Calculated properties

formula & system & method & remark & result \\
\hline
Si(100)-(2×1):H,NH$_2$ with one of each on every dimer and all NH$_2$ along the same edge of the row & C atom (in C5H8O2; bonded to 3 H and C; one of 2 alike) of reacted acetylacetone (enol) (inserted into a surface Si-Si bond), coverage 0.85 × 10¹⁴ cm⁻² & r2SCAN on r2SCAN+rVV10 geometries & other products may be lower & Bader charge of C (ground state) -0.01 e; Bader charge of C (with the core hole, counting its charge) -1.13 e; adsorbate's gain of Bader electrons with the core hole (which overstates the charge transfer) 0.15; range of the initial-state C 1s shifts over the like atoms (highest less lowest) 0.07 eV \\
layered hexagonal phase of AlN with a gadolinium cation fraction of 33.3%, constrained to stay flat & zero external stress, random alloy modelled by one Al$_{32}$Gd$_{16}$N$_{48}$ SQS & r2SCAN+rVV10 & - & mean Bader charge of Al 2.48 e; mean Bader charge of Gd 1.86 e; mean Bader charge of N -2.28 e \\
rutile GeO$_2$ & V$_\text{Ge}$ center, charge -1, spin 1/2, about Cs symmetry, nucleus: Ge with 6 O at 1.85 to 1.93 Å, 2.7 Å from the atom with the most spin & HSE06 & the state is in doubt; the isotropic part lacks core polarization & isotropic ⁷³Ge hyperfine coupling a 4.91 MHz; axial ⁷³Ge hyperfine coupling b (A∥ = a + 2b) 0.11 MHz \\
a-InGaZnO$_4$ cooled at a rate of 270 × 10¹² K/s & O atom (bonded to 3 In and 1 Ga; 3.61 Å from the defect) at an O vacancy (charge 0; the missing O was bonded to 1 In, 1 Ga and 2 Zn; nearest metals Ga at 1.5 Å, In at 1.9 Å, Zn at 2.2 Å, Zn at 2.5 Å and In at 3.5 Å) & r2SCAN & such values missed their lab check; a learned potential made the glass & quadrupole coupling C_Q of ¹⁷O 2.28 MHz; field-gradient asymmetry η 0.49 \\
baddeleyite-type HfO$_{2}$ & Tc-on-Hf substitution, net magnetization 0 μB (q = -3), 1 μB (q = -4), metastable geometry for q = -3 & r2SCAN & one charge is never the lowest (negative U); a lower electronic state was found & mass-weighted displacement ΔQ between the charge states (-3/-4) 3.05 amu^½ Å; largest displacement of an atom between the charge states (-3/-4) 0.18 Å \\
α-cristobalite SiO$_2$(101) surface with a single-silanol density of 4.9 nm⁻² & reaction O-Hf(NEtMe)3* + O → O-Hf(NEtMe)2(NMeCHMe)* + OH (hydrogen abstraction by a radical; following O-H* + Hf(NEtMe)4 → O-Hf(NEtMe)3* + HNEtMe; the grafted Hf is bonded to one O and one OH of the surface), 1.63 nm² simulation cell & r2SCAN+rVV10 & not checked against measurements & reaction energy (from the separated reactants to the separated products) -0.76 eV \\
orthorhombic Hf0.5Zr0.5O2(100) on amorphous SiO2 & O atom (bonded to 1 Si at 1.70 Å, 1 Zr at 2.06 Å and 1 Hf at 2.20 Å; 2.2 Å from the defect's centre; 0.1 Å into the amorphous SiO2 from the interface) at an O vacancy (charge -2; 0.3 Å into the orthorhombic Hf0.5Zr0.5O2 from the interface) in a stack & HSE06 ΔSCF & atoms' shifts narrowly missed their lab check; one small model of the interface; the alloy is an ordered stand-in; includes this model's interface dipole & core-level O 1s binding-energy shift (relative to the mean line inside the orthorhombic Hf0.5Zr0.5O2 without the defect) -0.62 eV \\
reaction Rh(Cp)* → Rh(cyclo[CCHCHCHCH])* + H* on Si-terminated MnP-type RhSi(011) (axes b < a < c) & - & RPBE//rev-vdW-DF2 & this method puts whole depositions too far uphill & reaction energy (each species adsorbed separately) 0.83 eV \\